Formula & System & Theory & Remark & Result \\
\hline
methylated amorphous SiO$_{2}$ with 2.8 Si-CH$_{3}$/nm² and 1.4 OH/nm² (model of SiOCH) & reaction O-H* + Ge2H6 → O-GeH3* + GeH4, 1.45 nm² cell & r2SCAN+rVV10 & one patch of a glass that a learned potential made; the slab may have a lower form & H-Ge distance at the transition state (a bond that the reaction forms) 2.09 Å; Ge-O distance at the transition state (a bond that the reaction forms) 2.05 Å; O-H distance at the transition state (a bond that the reaction breaks) 1.05 Å; Ge-Ge distance at the transition state (a bond that the reaction breaks) 2.94 Å; lower bound on the transition state's imaginary frequency 306 cm-1 \\
clean Si0.75Ge0.25(001)-2×1 & band of the Si-H stretch of SiH bonded to Ge and two Si (one mode per cell) at the reacting site after the step SiH2Cl2(g) → SiHCl2* + H* (at the two atoms of one dimer (bare Si and bare Si)), 2.4 nm² cell & GGA-PBEsol & not checked against measurements; the product may have lower forms & infrared intensity (per cell, field normal to the surface) 7.1 km/mol \\